DFT results

DFT (r2SCAN) predicts that CoPd7 [Fm-3m] has a lowest Γ-point phonon frequency excluding acoustic modes (imaginary reported as negative) of 79.13 1/cm.